Calculated properties

Ru(0001), with a full layer of H in fcc hollows, surface Ru atom (bonded to 2 H and 9 Ru; level with the adsorbate-free surface's top heavy atom; one of 3 alike) beside reacted (3-aminopropyl)triethoxysilane (turned into C9H24NO3Si (with H from the slab, with no bond to the surface)), coverage 0.63 per nm² | r2SCAN+rVV10 (remark: other products may be lower) | shortest Ru-H bond distance: 1.87 Å | largest bond length d(Ru–H): 1.88 Å | minimum Ru–Ru bond length: 2.60 Å | maximum Ru–Ru bond length: 2.72 Å
beta-Ga2O3 [C2/m], Mg on Ga's site next to interstitial H, in its lowest form at each charge | HSE06 (remark: not checked against measurements) | lowest principal elastic dipole moment at charge 0 (positive sign: defect expands the lattice): 1.2 eV | P_2 (q = 0), elastic dipole tensor eigenvalue with P_1 ≤ P_2 ≤ P_3 (positive for expansion): 5.2 eV | P_1 in the 0 charge state (elastic dipole principal values ordered P_1 ≥ P_2 ≥ P_3, positive for dilatation of the crystal): 7.6 eV